{"compound": "Al(111) with a terrace Cl density of 5.4 per nm²", "system": "etch step *AlCl + *Cl → AlCl2(g) (the Al is an adatom, and takes Cl from the terrace), 1.10 nm² slab cell", "method": "r2SCAN+rVV10", "remark": "not checked against measurements; another form of the site takes a further ligand with no barrier; the open-shell product is less sure; the saddle may be that of another motion", "overall activation energy with desorption included, taken as the largest climb from any state to a later one [eV]": 2.21}
{"compound": "elementary step Ru(C2H4)* + * → Ru* + C2H4* on Ru(0001)", "method": "harmonic transition-state theory on optB88-vdW//rev-vdW-DF2", "remark": "the same calculation in rev-vdW-DF2 missed its lab check on barriers", "log10 of the forward rate constant in s⁻¹ at 200 °C": 7.7, "log10 of the forward rate constant in s⁻¹ at 300 °C": 8.6, "log10 of the forward rate constant in s⁻¹ at 400 °C": 9.3, "log10 of the reverse rate constant in s⁻¹ at 300 °C, per site at unit coverages": 8.4}
{"compound": "a-InGaZnO4 (cooling rate 3 K/ps)", "system": "O atom (bonded to 2 In and 2 Ga; 3.37 Å from the defect) at interstitial H (charge +1; as a hydroxyl; nearest metals Ga at 2.5 Å, Zn at 2.7 Å, Zn at 2.7 Å, In at 2.8 Å and Zn at 2.8 Å)", "method": "DFT-r2SCAN", "remark": "such values missed their lab check; a learned potential made the glass", "¹⁷O NMR quadrupolar coupling parameter C_Q [MHz]": -1.90, "η_Q": 0.67}
{"compound": "the aqueous cleavage of the Ti-O bond of Ti(OH)3-OTi(OH)3 (a cluster model of TiO2) by HF2⁻", "system": "3 further explicit waters, etchant at 1 mol/L, a path on which the metal first binds the new group", "method": "LC-ωPBE-D3(BJ)/SMD//B3LYP-D4", "remark": "this method missed its lab check; the metal has fewer neighbors than in many solids, so may react far more easily than its film; the metal may hold too few waters; ωB97M-V's barriers on metals are below measured ones; forms with a further bridge, which can be much lower, were left out", "free energy of activation ΔG_act (25 °C, max. rise from reactants or any prior minimum) [kJ mol⁻¹]": 44.3, "log10(k_Eyring/s⁻¹) per bond at 25 °C with 1 mol/L etchant": 5.0}
{"compound": "cubic C", "space_group": "Fd-3m", "system": "Mn at an interstitial site (Mn_i), defects of charge +1, ignoring scattering from mobile carriers", "method": "HSE06 (partly with r2SCAN force constants) + T-matrix and Boltzmann transport", "remark": "the same calculation in r2SCAN missed its lab check on dopants that give free carriers; from a small supercell, whose images affect the defect strongly", "concentration of defects at which the phonon thermal conductivity at room temperature falls by 10% [per cm³]": 6.2e+17, "concentration of defects at which the phonon thermal conductivity at room temperature falls by 50% [per cm³]": 8.4e+18}
{"compound": "Ni(CO)(N2)⁻(g) → Ni(CO)⁻(g) + N2(g)", "method": "ωB97M-V//ωB97X-D3(BJ)", "remark": "not checked against measurements; the double hybrid and the other functionals disagree", "energy of dissociation at 0 K [eV]": 0.91}
{"compound": "amorphous In-Ga-Zn oxide (In:Ga:Zn = 2:1:1)", "system": "O atom (bonded to 3 In and 1 Zn at 1.97 to 2.26 Å), defect-free, quenched sample 3", "method": "HSE06 on r2SCAN geometries", "remark": "such values missed their lab check; a learned potential made the glass", "¹⁷O NMR quadrupolar coupling parameter C_Q [MHz]": 2.08}
{"compound": "the 180° domain wall on (010) in polar orthorhombic (Pca21) HfO2", "system": "with the tetragonal pattern reversed and the polar layers shifted by half a cell, strained across the polar axis by 0% along a and -3% along b", "method": "DFT-PBEsol", "remark": "not checked against measurements", "ΔP across the wall (O staying in its cation tetrahedron) [μC/cm2]": 119.1}
{"compound": "clean (100)-oriented TiN surface", "system": "reaction [CH3O]* + Ru(EtCp)2 → EtCp* + [CH3O]Ru(EtCp) (Ru(EtCp)2 = bis(ethylcyclopentadienyl)ruthenium) at a full inhibitor layer of trimethoxy(propyl)silane (bound by Si(nPr)(OMe)3 → SiC5H13O2* + CH3O*; 1.7 per nm²), less one molecule per cell,, 1.78 nm² supercell, gas pressure 10 Pa", "method": "transition-state theory on optB88-vdW//r2SCAN+rVV10", "remark": "not checked against measurements; an unconfirmed saddle; its electronic state is in doubt; with estimated vibrations", "log10 of the net turnover frequency in s⁻¹ at 150 °C, neglecting competing reactions": -22.7, "log10 of the net turnover frequency in s⁻¹ at 250 °C, neglecting competing reactions": -17.8, "log10 of the net turnover frequency in s⁻¹ at 350 °C, neglecting competing reactions": -14.5}
{"compound": "amorphous SiO2 with 4.1×10¹⁴ OH/cm²", "system": "HfCl4 adsorbed on a full inhibitor layer of 1,3-diisopropylimidazol-2-ylidene (bound by IiPr + H* → C9H17N2*; 0.7 per nm²), 1.45 nm² supercell, gas pressure 10 Pa", "method": "transition-state theory on optB88-vdW//r2SCAN+rVV10", "remark": "not checked against measurements; one patch of a glass that a learned potential made; the slab has a lower form; with estimated vibrations", "lg θ_eq for molecular adsorption at 250 °C, with no reactions considered": 0.0}
{"compound": "gas-phase dissociative ionization e⁻ + ZrPhCl3 → ZrPhCl2⁺ (rearranged) + Cl + 2 e⁻", "method": "ωB97M-V//ωB97X-D3(BJ)", "remark": "not checked against measurements", "thermodynamic energy threshold E_thr at 0 K [eV]": 11.77}
{"compound": "reaction ScHCp2* → ScCp2* + H* on Al/Sc-terminated Al3Sc(111)", "method": "optB88-vdW//rev-vdW-DF2", "remark": "this method puts whole depositions too far uphill", "reaction energy at infinite separation of the adsorbed species [eV]": -0.03}
{"compound": "surface reaction AlH3Cl(ads) + NiCl(ads) → AlH2Cl(ads) + NiHCl(ads) on Al/Ni-terminated NiAl(110)", "method": "harmonic transition-state theory on optB88-vdW//rev-vdW-DF2", "remark": "the same calculation in rev-vdW-DF2 missed its lab check on barriers", "log10 k_fwd (s⁻¹ per site, unit coverages) at 200 °C": 9.6, "log10 k_fwd (s⁻¹ per site, unit coverages) at 300 °C": 10.2, "log10 k_fwd (s⁻¹ per site, unit coverages) at 400 °C": 10.7, "log10 of the reverse rate constant in s⁻¹ at 300 °C, per site at unit coverages": 8.7}
{"compound": "solid Ru(C9H11O)(C5H5) (C9H11O has SMILES CCCC([O-])=C1C=CC=C1)", "system": "molecular crystal, space group P212121, 4 formula units per primitive cell, hypothetical packing copied from the Fe analogue", "method": "r2SCAN-D4//rev-vdW-DF2", "remark": "the same calculation in rev-vdW-DF2 missed its lab check on differences between like compounds", "E_sub (no ZPE or thermal corrections) [kJ mol⁻¹]": 105.7, "latent heat of sublimation at 298 K, estimated by subtracting 2RT from the static energy [kJ mol⁻¹]": 100.8, "change in D4 dispersion energy on sublimation (static, gas minus crystal) [kJ mol⁻¹]": 63.3}
{"compound": "gaseous BrF", "system": "name: bromine monofluoride", "method": "PBE0-D3(BJ)//ωB97X-D3(BJ)", "remark": "not checked against measurements", "IP_vert [eV]": 11.67, "adiabatic ionization energy (AIE) [eV]": 11.57, "vertical electron affinity EA_v [eV]": 1.03, "adiabatic electron affinity [eV]": 2.45, "negative-ion vertical detachment energy [eV]": 3.98}
{"compound": "AlMe2Cl adsorbed on hydroxylated monoclinic ZrO2(-111), with 2.3 terminal OH, 2.3 bridging OH and 2.3 H2O per nm²", "system": "adsorbed without dissociation, 0.75/nm²", "method": "r2SCAN+rVV10", "remark": "a bond of the surface opens", "adsorption-induced deformation energy of the surface [eV]": 0.96, "E_def(adsorbate) [eV]": 0.76, "interaction energy (E_int) of the distorted fragments, adsorbate and surface [eV]": -3.99, "ΔE_c,nl on adsorption (nonlocal dispersion term) [eV]": -0.38}
{"compound": "Mo(110) (clean surface)", "system": "reaction C6H13* → C6H12 + H* at a full inhibitor layer of hexanethiol (bound by HexSH → C6H13* + S* + ½ H2; 2.6 per nm²), in-plane cell area 1.54 nm²", "method": "r2SCAN+rVV10", "d_TS(C–H) of the bond cleaved in the reaction [angstrom]": 1.61, "C-Mo interatomic distance at the TS geometry (min. of 4 bonds broken in the reaction) [angstrom]": 2.27, "longest of the 4 scissile C–Mo bond lengths in the TS geometry [angstrom]": 2.67, "lower bound for the imaginary normal-mode frequency of the first-order saddle point [cm⁻¹]": 862, "zero-point energy correction to the activation energy [eV]": -0.14}
{"compound": "substrate-free Hf0.5Zr0.5O2 film with a thickness of 4 cation layers, cut parallel to the (100) plane of the polar Pca21 crystal", "system": "clean slab, polar axis along c, alternating Hf/Zr layers, in-plane lattice constants optimized, areas and face polarity labels taken from the as-cut slab", "method": "r2SCAN+rVV10", "remark": "not checked against measurements; the film left that phase as it relaxed, and what it became depends on the search; rough", "energy of an S = 1 state with respect to the S = 0 state [eV]": 4.7}
{"compound": "amorphous SiBCN network in which 8% of the atoms are hydrogen (simulation cell Si28B24N54C8H10)", "system": "one H2 molecule, passing through a ring of 8 Si, 3 B and 11 N at one cell's bottleneck, centered 1.91 Å from the nearest atom of the glass before gas insertion, closest approach H to H 1.86 Å", "method": "r2SCAN on r2SCAN+rVV10 geometries", "remark": "not checked against measurements; the glass is a bond-switching model; for the intact gas, which may also react with the glass", "permeation energy barrier ΔE_perm (top of the easiest pathway through the glass, with the free gas as zero) [eV]": 0.41, "activation energy for diffusion, from the most stable site to the top of the easiest path through the glass [eV]": 0.49}
{"compound": "amorphous Ga2O3", "system": "O atom (bonded to 3 Ga; 3.48 Å from the defect) at interstitial H (charge -1; as H on metal; nearest metals Ga at 1.6 Å, Ga at 2.5 Å, Ga at 2.6 Å, Ga at 2.8 Å and Ga at 3.7 Å)", "method": "LAK on r2SCAN geometries", "remark": "such values missed their lab check; a learned potential made the glass; usually not the lowest form at this charge; includes a lasting rearrangement of the glass", "¹⁷O NMR quadrupolar coupling parameter C_Q [MHz]": 4.78}
{"compound": "Si(001)-2×1 with H termination", "system": "reaction GeH3(g) + H* → GeH4(g) (abstraction by a radical) at a surface Si atom, A_cell = 2.36 nm²", "method": "rev-vdW-DF2//r2SCAN+rVV10", "remark": "r2SCAN+rVV10 missed its lab check on barriers; a barrierless path may exist", "reaction barrier with respect to the adsorbed initial state [eV]": 0.02, "saddle-point energy relative to the reactant asymptote [eV]": -0.23, "reverse activation energy relative to the adsorbed products [eV]": 0.23, "effective barrier with desorption included (largest climb from any state to a later one along the reaction path) [eV]": 0.19}
{"compound": "AsH(NH2) + H⁺ + 2e⁻ channel in the electron ionization of gas-phase AsH2(NH2)", "method": "ωB97M-V//ωB97X-D3(BJ)", "remark": "not checked against measurements", "thermodynamic energy threshold E_thr at 0 K [eV]": 16.31}
{"compound": "4H-SiC", "system": "Fe at an interstitial site (Fe_i), 4H polytype, neutral, 2 unpaired electrons, 1e20 defects/cm³, 300 K, relaxation-time approximation", "method": "r2SCAN + T-matrix and Boltzmann transport", "remark": "this method missed its lab check; leaves out scattering by the defect's spin or reorientation; rough, as an atom is too loosely held to be harmonic", "frequency at which the cumulative κ_L reaches 50% of its total [THz]": 2.4, "phonon mean free path Λ corresponding to a normalized cumulative thermal conductivity of 50% [nm]": 1800}
{"compound": "GaAs", "system": "Al at an interstitial site (Al_i), chemical potentials referenced to the elemental phases", "method": "DFT-HSE06", "remark": "a lower state may be missing; not checked against measurements", "defect formation energy of the +3 charge state for E_F at the valence band edge [eV]": 1.16}